Calculated properties

Within HSE06, tetragonal Ti<sub>3</sub>Rh<sub>2</sub>Pd in P4/mmm is found to have a calculated bandgap energy of 0.00 eV.

Within r2SCAN, a neutral Li interstitial in LaOH in F-43m (24-atom cell) (remark: doubtful) is found to have a total spin magnetic moment of the cell of 1 μ_B.

tetragonal Cs<sub>2</sub>CdGeO<sub>4</sub> in I-4 was studied in PBEsol, where its cell volume per atom equals 19.2 Å³/atom.

orthorhombic MgAuO<sub>2</sub> in Cmmm was studied in HSE06 (remark: doubtful), where its calculated bandgap energy equals 0.35 eV.